Simulation summary

[DFT (r2SCAN)] YMgPd₄Zn₂ (R3̄m): absorption of a small sphere in water (400 to 700 nm) = 28 μm²/μm³, absorption of a small sphere in water (700 to 1350 nm) = 4.0 μm²/μm³
[DFT (r2SCAN)] YMg₂Sn₃ (Cmmm): absorption of a small sphere in water (400 to 700 nm) = 14 μm²/μm³, absorption of a small sphere in water (700 to 1350 nm) = 3.8 μm²/μm³
[DFT (r2SCAN)] MgNbRh2 (I4/mmm): absorption of a small sphere in water (400 to 700 nm) = 9.7 μm²/μm³, absorption of a small sphere in water (700 to 1350 nm) = 4.7 μm²/μm³
[DFT (r2SCAN)] TiV₂B₄ (Immm): absorption of a small sphere in water (400 to 700 nm) = 13 μm²/μm³, absorption of a small sphere in water (700 to 1350 nm) = 4.6 μm²/μm³